Calculated properties

compound & symmetry & system & theory & remark & result \\
\hline
WC & P-6m2 & WC-type structure, in shear on (11-22) along [11-2-3], other stresses relaxed & r2SCAN & - & strain normal to the shear plane at 21% shear strain 4.7 %; strain normal to the shear plane at 24.5% shear strain 6.3 %; strain normal to the shear plane at 28% shear strain 8.4 %; strain normal to the shear plane at 29.8% shear strain 9.6 %; strain normal to the shear plane at 31.5% shear strain 11.4 % \\
AlN & F-43m & pure shear stress on the (111) plane in the [-1-12] direction & r2SCAN & past the first instability in r2SCAN & strain normal to the shear plane at 42% shear strain 4.7 % \\
CoAl & Pm-3m & in shear on (123) along [-1-11], other stresses relaxed & r2SCAN & - & strain normal to the shear plane at 21% shear strain 3.9 %; strain normal to the shear plane at 24.5% shear strain 4.5 %; strain normal to the shear plane at 28% shear strain 5.1 %; strain normal to the shear plane at 31.5% shear strain 5.5 %; strain normal to the shear plane at 35% shear strain 5.6 % \\
CuBe & Pm-3m & pure shear stress on the (112) plane in the [-1-11] direction & r2SCAN & - & strain normal to the shear plane at 1.4% shear strain 0.3 %; strain normal to the shear plane at 3.5% shear strain 0.8 %; strain normal to the shear plane at 7% shear strain 1.8 %; strain normal to the shear plane at 10.5% shear strain 2.7 %; strain normal to the shear plane at 12.2% shear strain 3.2 %; strain normal to the shear plane at 14% shear strain 3.7 % \\